DFT results

Task: estimate the DFT-HSE06 result for monoclinic Sr$_2$Al$_2$SiO$_7$ [P2$_1$, #4].
Answer: calculated smallest valence-to-conduction band separation at the same k-point 6.18 eV
Experiment gives Sr2Al2SiO7 (tetragonal, P-421m) an optical gap of 5.72 eV (powder, host absorption edge, undoped, diffuse reflectance).